YPd3Se4 (Pm-3n), neutral Pd-on-Se antisite, 32-atom cell by DFT (r2SCAN) => mean radial displacement of the defect's first coordination shell (positive outward) 0.078 Å, max. displacement of host atoms 0.110 Å
orthorhombic KMnF3 (Pnma, orthorhombic), Fe-for-Mn substitution (FeMn), 1/8 substitution by hybrid DFT (HSE06) (remark: not the ground state) => calculated widest gap in the density of states around EF 3.490 eV, calculated HOMO-LUMO energy gap ΔEHL 3.490 eV, total magnetic moment per cell 39 Bohr magnetons, max. atomic spin moment ms 4.466 Bohr magnetons
monoclinic PdAu3Cu2Sn8 (Pm, monoclinic) by DFT (PBEsol) => DOS near EF (about ±0.4 eV) 0.376 states/eV per atom, enthalpy of mixing ΔH_mix from the R-3m end members Pd2CuSn4 and Au2CuSn4 -2.228 meV atom⁻¹
monoclinic Mg3Ga2GeO8 (Cm, monoclinic), neutral O vacancy (VO) (site 8 of 8), 28-atom simulation cell, with respect to the elemental phases by vdW-DF-cx (remark: doubtful: it includes the strain energy of another functional's geometry) => formation energy E_f 6.0 eV
trigonal MnIr3Al2 (P-3m1, trigonal), (10-10) surface plane, 7.3 Å thin film by DFT (PBEsol) => average nearest-neighbor distance ⟨dNN⟩ 2.486 Å, distance between the top and bottom atomic planes of the slab 5.938 Å, min. internuclear distance 2.412 Å
monoclinic K2SnBr4 (C2/m, monoclinic) by HSEsol => calculated minimum direct band gap 3.201 eV
Au6In2Sn (C2/m), (010) surface, 8.0 Å film by DFT (PBEsol) => surface energy 0.4 J/m²
Cs2AgCuO4 (Amm2), neutral Cs vacancy (6-fold site), 32-atom cell, from the pure elements by MACE-MPA-0 (machine-learned potential) => formation energy E_f 3.0 eV
orthorhombic Co5CuAl6 (Cmmm, orthorhombic), neutral Co vacancy (VCo) (site 2 of 3), 36 atoms per supercell by DFT (PBEsol) => mean radial displacement of the defect's first coordination shell (positive outward) -0.086 Å, max. displacement of host atoms 0.111 Å
trigonal Sc3UCo6Ge2 (P3m1, trigonal) by SevenNet-0 (machine-learned potential) => compression modulus 131 GPa
trigonal Mg2ScPd2 (P-3m1, trigonal), (0001) surface plane, 11.0 Å thin film by hybrid DFT (HSE06) (remark: doubtful) => electron work function 3.4 eV
orthorhombic Ag7Zn2Ga2 (Imm2, orthorhombic), (010) surface plane, 17.6 Å thin film by DFT (r2SCAN) => surface energy 0.9 J/m²